| Formula | Case | Functional | Remark | Harmonic O-H stretch wavenumber [cm-1] | O-H bond length [Å] | Bader charge of H [e] |
|---|---|---|---|---|---|---|
| interstitial H in amorphous InGaZnO4 | charge -1, as a hydroxyl whose O is bonded to Zn at 2.00 Å, In at 2.17 Å, with the next O 1.93 Å from H | r²SCAN | a learned potential made the glass; this method's wavenumbers just missed their lab check | 3522 | 0.976 | 0.60 |
| interstitial H in amorphous In-Ga-Zn oxide (In:Ga:Zn = 2:2:1) | charge -1, as a hydroxyl whose O is bonded to Zn at 1.93 Å, In at 2.13 Å, In at 2.29 Å, with the next O 1.34 Å from H | r²SCAN | a learned potential made the glass; this method's wavenumbers just missed their lab check | 2250 | 1.044 | 0.64 |
| interstitial hydrogen in amorphous indium zinc oxide (In:Zn = 5:1) | q = +1, hydroxyl site: O coordinated by In (2.26 Å), In (2.32 Å), In (2.41 Å), next O 1.88 Å away from H | r²SCAN | a learned potential made the glass; this method's wavenumbers just missed their lab check | 3282 | 0.990 | 0.61 |
| interstitial H in amorphous In-Ga-Zn oxide (In:Ga:Zn = 1:3:6) | charge +1, as a hydroxyl whose O is bonded to Ga at 1.86 Å, Zn at 1.93 Å, with the next O 1.44 Å from H | r²SCAN | a learned potential made the glass; this method's wavenumbers just missed their lab check | 2582 | 1.023 | 0.64 |
| interstitial H in a non-crystalline In-Ga-Zn mixed oxide (In:Ga:Zn = 2:3:1 by moles of metal) | charge state q = +1, hydroxyl with r(O–In) = 2.19, 2.20 Å and r(H···O) = 1.76 Å to the next O | r²SCAN | a learned potential made the glass; this method's wavenumbers just missed their lab check | 3320 | 0.985 | 0.61 |
| interstitial H in a non-crystalline In-Ga-Zn mixed oxide (In:Ga:Zn = 2:1:1 by moles of metal) | +1 charge, hydroxyl H on an O linked to Zn at 2.06 Å and In at 2.23, 2.42 Å, next O at 2.18 Å from H | r²SCAN | a learned potential made the glass; this method's wavenumbers just missed their lab check | 3511 | 0.978 | 0.60 |
| interstitial H in a non-crystalline In-Ga-Zn mixed oxide (In:Ga:Zn = 10:1:1 by moles of metal) | q = +1, hydroxyl site: O coordinated by In (2.18 Å), In (2.22 Å), In (2.32 Å), next O 1.79 Å away from H | r²SCAN | a learned potential made the glass; this method's wavenumbers just missed their lab check | 3174 | 0.994 | 0.62 |
| interstitial hydrogen in amorphous indium gallium oxide (In:Ga = 1:2) | charge state q = -1, hydroxyl with r(O–In) = 2.10, 2.15 Å and r(H···O) = 1.76 Å to the next O | r²SCAN | a learned potential made the glass; this method's wavenumbers just missed their lab check | 3405 | 0.979 | 0.61 |
| interstitial H in a non-crystalline In-Ga-Zn mixed oxide (In:Ga:Zn = 2:1:3 by moles of metal) | charge state -1, H forms a hydroxyl on an O with two Zn neighbours (2.05, 2.13 Å) and one In (2.29 Å), nearest other O 2.56 Å from H | r²SCAN | a learned potential made the glass; this method's wavenumbers just missed their lab check | 3733 | 0.967 | 0.57 |
| interstitial H in amorphous In-Zn oxide (In:Zn = 2:1) | charge +1, as a hydroxyl whose O is bonded to In at 2.11 Å, In at 2.28 Å, with the next O 1.71 Å from H | r²SCAN | a learned potential made the glass; this method's wavenumbers just missed their lab check | 3124 | 0.994 | 0.61 |
| interstitial H in amorphous In-Ga oxide (In:Ga = 1:1) | charge +1, as a hydroxyl whose O is bonded to In at 2.12 Å, In at 2.16 Å, with the next O 1.71 Å from H | r²SCAN | a learned potential made the glass; this method's wavenumbers just missed their lab check | 3252 | 0.987 | 0.62 |
| interstitial H in amorphous In-Zn oxide (In:Zn = 1:2) | charge +1, as a hydroxyl whose O is bonded to Zn at 2.04 Å, In at 2.17 Å, In at 2.24 Å, with the next O 1.86 Å from H | r²SCAN | a learned potential made the glass; this method's wavenumbers just missed their lab check | 3413 | 0.979 | 0.59 |
| interstitial H in a non-crystalline In-Ga-Zn mixed oxide (In:Ga:Zn = 5:1:6 by moles of metal) | q = -1, hydroxyl site: O coordinated by In (2.14 Å), In (2.18 Å), In (2.59 Å), next O 1.59 Å away from H | r²SCAN | a learned potential made the glass; this method's wavenumbers just missed their lab check | 2944 | 1.003 | 0.62 |
| interstitial hydrogen in amorphous indium gallium oxide (In:Ga = 2:1) | total charge -1, hydroxyl O with neighbours Ga (1.87 Å) and In (2.16 Å), 1.72 Å between H and the next O | r²SCAN | a learned potential made the glass; this method's wavenumbers just missed their lab check | 3137 | 0.994 | 0.63 |
| interstitial H in amorphous Ga2O3 | charge -1, as a hydroxyl whose O is bonded to Ga at 1.83 Å, Ga at 2.03 Å, with the next O 1.98 Å from H | r²SCAN | a learned potential made the glass; this method's wavenumbers just missed their lab check | 3492 | 0.978 | 0.61 |
| interstitial H in a non-crystalline In-Ga-Zn mixed oxide (In:Ga:Zn = 2:1:2 by moles of metal) | total charge +1, hydroxyl O with neighbours Ga (1.86 Å) and Zn (2.00 Å), 2.15 Å between H and the next O | r²SCAN | a learned potential made the glass; this method's wavenumbers just missed their lab check | 3581 | 0.975 | 0.61 |
| interstitial H in a non-crystalline In-Ga-Zn mixed oxide (In:Ga:Zn = 1:4:1 by moles of metal) | total charge +1, hydroxyl O with neighbours Ga (1.94 Å) and In (2.09 Å), 1.62 Å between H and the next O | r²SCAN | a learned potential made the glass; this method's wavenumbers just missed their lab check | 3231 | 0.987 | 0.62 |
| interstitial H in amorphous In-Ga-Zn oxide (In:Ga:Zn = 1:2:1) | charge -1, as a hydroxyl whose O is bonded to Ga at 1.96 Å, Zn at 2.06 Å, with the next O 1.99 Å from H | r²SCAN | a learned potential made the glass; this method's wavenumbers just missed their lab check | 3652 | 0.969 | 0.60 |
| interstitial hydrogen in amorphous indium zinc oxide (In:Zn = 1:3) | q = +1, hydroxyl site: O coordinated by Zn (2.05 Å), Zn (2.09 Å), Zn (2.13 Å), next O 2.22 Å away from H | r²SCAN | a learned potential made the glass; this method's wavenumbers just missed their lab check | 3687 | 0.968 | 0.55 |
| interstitial hydrogen in amorphous gallium zinc oxide (Ga:Zn = 2:1) | -1 charge, hydroxyl H on an O linked to Ga at 1.92 Å and Zn at 2.04, 2.43 Å, next O at 1.64 Å from H | r²SCAN | a learned potential made the glass; this method's wavenumbers just missed their lab check | 3154 | 0.992 | 0.61 |
| H at an interstitial site in a-In2O3 | q = +1, hydroxyl site: O coordinated by In (2.18 Å), In (2.20 Å), In (2.25 Å), next O 2.46 Å away from H | r²SCAN | a learned potential made the glass; this method's wavenumbers just missed their lab check | 3652 | 0.972 | 0.59 |
| interstitial hydrogen in amorphous gallium zinc oxide (Ga:Zn = 1:2) | q = +1, hydroxyl site: O coordinated by Zn (1.90 Å), Zn (1.94 Å), Zn (2.22 Å), next O 1.64 Å away from H | r²SCAN | a learned potential made the glass; this method's wavenumbers just missed their lab check | 2967 | 1.004 | 0.64 |
| interstitial H in amorphous Ga-Zn oxide (Ga:Zn = 1:1) | charge -1, as a hydroxyl whose O is bonded to Zn at 1.91 Å, Zn at 1.99 Å, with the next O 2.43 Å from H | r²SCAN | a learned potential made the glass; this method's wavenumbers just missed their lab check | 3689 | 0.969 | 0.59 |
| interstitial hydrogen in amorphous indium zinc oxide (In:Zn = 1:1) | q = -1, hydroxyl site: O coordinated by Zn (1.99 Å), Zn (2.02 Å), Zn (2.08 Å), next O 2.55 Å away from H | r²SCAN | a learned potential made the glass; this method's wavenumbers just missed their lab check | 3244 | 0.985 | 0.49 |